Cu2AsS4 (I-42m, No. 121)
functional: r2SCAN meta-GGA
shear modulus G: 17.8 GPa
elastic modulus: 47.1 GPa
ν: 0.32
calculated density: 3.92 g cm⁻³
K: 41.1 GPa
elastic anisotropy index Aᵁ: 1.8

Ba5(AsO4)2(SO4)S (Pm, No. 6)
functional: r2SCAN meta-GGA
shear modulus G: 28.3 GPa
elastic modulus: 72.8 GPa
ν: 0.29
calculated density: 4.85 g cm⁻³
K: 56.8 GPa
elastic anisotropy index Aᵁ: 0.04

Ti2Cu2Zn (Cmmm, No. 65)
functional: r2SCAN meta-GGA
shear modulus G: 54.7 GPa
elastic modulus: 144 GPa
ν: 0.32
calculated density: 6.92 g cm⁻³
K: 131 GPa
elastic anisotropy index Aᵁ: 1.7

CsAs4F13 (I-4, No. 82)
functional: r2SCAN meta-GGA
shear modulus G: 6.7 GPa
elastic modulus: 17.6 GPa
ν: 0.31
calculated density: 3.70 g cm⁻³
K: 15.2 GPa
elastic anisotropy index Aᵁ: 0.63